Calculations on ordered ScGa0.5Al0.5O3 (R3, no. 146) with MACE-MPA-0 (machine-learned potential) yield an elastic constant C44 of 83.14 GPa, a highest zone-centre vibration of the computed cell of 654.9 cm⁻¹ and an energy of mixing from Sc3AlO6 and Ga3AlO6 in the R3 structure of 6.411 meV/atom.

Calculations on Mg2Zn3CdO6 (Cm) with HSE06@PBE yield a computed band gap of 2.87 eV.